supported Cu5 cluster on low-cristobalite SiO₂(101) covered with OSiMe3 at 2.4 groups/nm² and OH at 2.4 groups/nm², energetically preferred flat adsorption geometry
functional: r2SCAN+rVV10
remark: may include a change of the surface itself; an atom lies within the surface; the flat form isn't level
min. distance to a surface oxygen atom: 2.03 angstrom
sum of the Bader charges of the cluster atoms: 0.18 e
Hirshfeld net spin population N↑ − N↓ of the cluster: 0.7 μ_B
cluster–substrate binding energy excluding the relaxation of the detached cluster (positive = bound): 1.68 eV